Calculated properties

| Formula | Case | Method | Remark | EB(Hf 4f7/2) − EB(substrate Hf 4f7/2) [eV] |
|---|---|---|---|---|
| hydroxylated monoclinic HfO2(001), with 7.6 bridging OH per nm² | surface Hf atom (bonded to 6 O, and to Cl of the adsorbate; 1.1 Å below the adsorbate-free surface's top heavy atom) beside intact adsorbed AlCl3, coverage 0.95 per nm² | PBEsol ΔSCF on r2SCAN+rVV10 geometries | its lab check passed, but had no case like this; at best metastable, as a reacted form is lower; less sure for a transition metal in a compound | 0.40 |